## substitutional carbon (C_O) near the interface in an amorphous HfO2-on-InGaZn4O7 stack, both layers amorphous, at a depth of 3.7 Å in amorphous InGaZn4O7 from interface 1
TASK results
remark: one site in one model; shallow levels aren't counted; includes a wider rearrangement of the stack
stable charge state across the a-InGaZn4O7 band gap: 4 e